DFT results

Crystal; Functional; Remark; Thermodynamic energy threshold E_thr at 0 K [eV]
gas-phase ion-pair formation e⁻ + Ni(CO)3(SMe2) → Ni(CO)2(SMe2)⁻ + CO⁺ + e⁻; ωB97M-V//ωB97X-D3(BJ); "not checked against measurements; the double hybrid and the other functionals disagree"; 15.11